* AlIr (Pm-3m, cubic), freestanding (110) thin film (t = 1.06 nm), 5-atomic-layer slab, ordered F adsorption on the top side at a coverage of 7.9 × 10¹⁴ atoms/cm²: RPBE on rescaled r²SCAN geometries (remark: this method missed its lab check on elements' work functions) WF (avg. of top and bottom faces) 5.44 eV